Bi3SbW2O12 (Cm) by PBEsol (remark: doubtful: the cell and its end members may not have kept one structure) => energy relative to the composition-weighted average of Bi2WO6 and Sb2WO6 in their C2/m forms -0.965 meV/atom